| formula | space group | system | method | remark | result |
|---|---|---|---|---|---|
| ionizing collision of an electron with a free InH2(OH2) molecule producing InH(OH2) + H⁺ + 2e | - | - | PBE0-D3(BJ)//ωB97X-D3(BJ) | not checked against measurements | reaction threshold energy from thermochemistry at 0 K 15.12 eV |
| Ni3Si | Pm-3m | one F atom captured by the Si monovacancy, F coordinated by 12 Ni, vacancy formation energy included, F referenced to F2 gas and removed Si to elemental Si | RPBE on rescaled r²SCAN geometries | not checked against measurements; it has a very soft mode at the vacancy, so its vibrations are rough | solution energy with zero-point vibrational energy (ZPVE) evaluated at the r2SCAN level 2.58 eV |
| S-covered Ni(111) at a coverage of 6.4 S atoms/nm², starting from the clean surface | - | removal of one surface atom as Ni(g), 0.62 nm² supercell | rev-vdW-DF2//r²SCAN+rVV10 | not checked against measurements; an upper bound; its electronic state is in doubt | energy cost of removal at the easiest site found, with any ligands abstracted from the surface 5.53 eV |
| amorphous Al2O3 with 7.2 OH per nm² | - | reaction [C5H7O2]* + Mo(NMe2)4 → NMe2* + [C5H7O2]Mo(NMe2)3* (Mo(NMe2)4 = tetrakis(dimethylamido)molybdenum) at a full inhibitor layer of acetylacetone (enol) (bound by Hacac + OH* → C5H7O2* + H2O; 3.6 per nm²), less one molecule per cell,, 1.11 nm² cell | optB88-vdW//r²SCAN+rVV10 | not checked against measurements; a higher saddle may lie on the way; an unconfirmed saddle; one patch of a glass that a learned potential made; the slab has a lower form | transition-state energy referenced to the reactants at infinite separation 1.60 eV; activation energy Ea referenced to the adsorbed state 2.64 eV |
| Mo at the Σ5 (001) twist boundary in face-centred cubic Rh | - | area per solute atom of 0.72 nm² | r²SCAN | this method missed its lab check | solute segregation energy to the lowest-energy site from a substitutional site in bulk Rh (negative if bound) -0.16 eV |
| diamond cubic Si | - | Ti_Si, lowest formation energy configuration for each q | r²SCAN | - | V_rel (q = 0) 9.3 Å3; dE_f/dε for biaxial strain in the (001) plane, tension positive, q = 0 -71 meV/%; strain derivative of the defect formation energy under uniaxial tension along [110], charge state 0 -33 meV/% |
| Ag impurity at the (10-11) symmetric tilt boundary with [1-210] tilt axis in hexagonal close-packed Ru | - | area per solute atom of 0.66 nm² | GGA-PBEsol | only its sign in r2SCAN was checked against measurements | Rice-Wang change in work of separation per solute atom, solute left in its as-cleaved position (negative if embrittling) -1.38 eV |
| the reaction Al(C2H5)3* + RuCl4* → Al(C2H5)3Cl* + RuCl3* on Al-terminated RuAl(100) | - | - | RPBE//rev-vdW-DF2 | this method puts whole depositions too far uphill; a pose with a barely broken bond is lower; a bond is so stretched that an adsorbate may be little more than its pieces | reaction energy with each species adsorbed separately -0.41 eV |
| protonic defect bonded to O at the (010) 180° domain wall of ferroelectric orthorhombic HfO2 (space group Pca2₁) | - | Pbca-like wall, tetragonal distortion reversed, polar layers in registry, charge state +1, defect at (0.25, 0.75, 0.25) in the nonpolar parent cell, 3-fold coordinated O site, one defect per 53 Å² of wall area | LDA on r²SCAN+rVV10 geometries | not checked against measurements; uncorrected for its images' field, which can attract the wall | defect binding energy at the domain wall, where positive values favor binding 0.011 eV; magnitude of ΔE between the domains on either side of the wall 0.001 eV |
| isolated neutral Be–N atom pair | - | lowest-energy electronic solution found, interaction potential in units of the bare nucleus–nucleus Coulomb energy | scalar-relativistic r²SCAN | not checked against measurements | screening function at an interatomic distance of 0.6 Å 0.0808; screening function at an interatomic distance of 0.7 Å 0.0609; screening function at an interatomic distance of 0.8 Å 0.0414; screening function at an interatomic distance of 0.9 Å 0.0245; screening function at an interatomic distance of 1 Å 0.0123; screening function at an interatomic distance of 1.1 Å 0.00427 |
| Cu2O(100) with 5.6 bridging OH/nm² (model of native copper oxide) | - | HfCl4 adsorbed on a full inhibitor layer of (dimethylamino)trimethylsilane (bound by SiMe3(NMe2) + H* → SiC3H9* + C2H7N; 2.8 per nm²), less one molecule per cell,, surface cell area 1.43 nm² | optB88-vdW//r²SCAN+rVV10 | not checked against measurements; includes a rearrangement of the surface | molecular adsorption energy (negative if bound) -1.58 eV |
| Zr-for-Hf substitution at a (011)-plane 90° domain wall with head-to-tail polarization in the Pca2_1 phase of HfO2 | - | twinning by the b/c axis swap (a,c,b), defect in charge state 0 located at (0.5, 0.5, 0) in the cell of the nonpolar parent structure, one per 74 Å² of twin wall | LDA on r²SCAN+rVV10 geometries | not checked against measurements | defect binding energy at the domain wall, where positive values favor binding 0.049 eV; magnitude of ΔE between the domains on either side of the wall 0.001 eV |